{"formula": "post-perovskite MgGeO3", "case": "biaxially strained by -0.5% in the (001) plane", "xc": "DFT (LDA)", "directional harmonic mean hole mass ⟨1/mh*⟩⁻¹ [m₀]": 1.683}
{"formula": "Hf2Sn3S4Se6", "sg": "P3m1", "case": "+1.5% biaxial strain in the (0001) plane, other dimensions held", "xc": "r2SCAN+D3(BJ)", "computed band gap Eg [eV]": 0.87}
{"formula": "MgCdZn2S4", "sg": "R3m", "case": "-1.5% biaxial strain in the (0001) plane", "xc": "DFT (LDA)", "computed direct gap Eg,dir [eV]": 1.567}
{"formula": "L21 Co2FeIn", "xc": "HSEsol", "magnetic moment per atom [μB per atom]": 1.63}
{"formula": "CO2", "sg": "Pbcn", "case": "at p = 4.5 GPa", "xc": "HSE06+D3", "remark": "doubtful", "directional harmonic mean hole mass ⟨1/mh*⟩⁻¹ [m₀]": 2.217}
{"formula": "MnFePtNi5", "sg": "Amm2", "case": "uniaxial strain ε = +2% along [100]", "xc": "DFT-r2SCAN", "D(E) averaged from about 0.2 eV below to about 0.2 eV above EF [states/eV per atom]": 0.457, "spin polarization P close to the Fermi level [%]": -38.63, "maximum local spin moment [μ_B]": 3.692}
{"formula": "V2Co3", "sg": "Cmcm", "xc": "DFT-PBEsol", "computed band gap Eg [eV]": 0.00}
{"formula": "ZrGeSiN4", "sg": "Imma", "xc": "WC", "computed direct gap Eg,dir [eV]": 0.323}
{"formula": "MoNi5", "sg": "P-62m", "case": "at 10 GPa", "xc": "EAM (force field)", "average volume per atom [A^3/atom]": 11.0}
{"formula": "IrNi6Ag", "sg": "P4/mmm", "xc": "DFT (LDA)", "D(E) averaged from about 0.2 eV below to about 0.2 eV above EF [states/eV per atom]": 1.806, "spin polarization P close to the Fermi level [%]": -17.52, "maximum local spin moment [μ_B]": 0.346}
{"formula": "BaZrPbO5", "sg": "C2/c", "case": "-0.5% biaxial strain in the (100) plane", "xc": "DFT-HSE06", "computed direct gap Eg,dir [eV]": 2.846, "strain-induced change in total energy [meV/atom]": 0.748, "half-trace of the in-plane stress tensor (compression negative) [GPa]": -1.082}
{"formula": "KOsOBr4", "sg": "C2/m", "xc": "r2SCAN+D3(BJ)", "average volume per atom [A^3/atom]": 25.2}